Computed values

Si(100)-(2×1) with every dimer capped by one NH₂ and one H, the NH₂ groups aligned on one side of the row, O atom (in CO2; bonded to C) of reacted CO2 (inserted into a surface Si-Si bond), coverage 0.85 per nm² / r2SCAN+rVV10 (remark: other products may be lower) / bond distance R(O–C): 1.21 Å / vertical offset Δz from the highest non-H atom of the pre-adsorption surface: 1.0 Å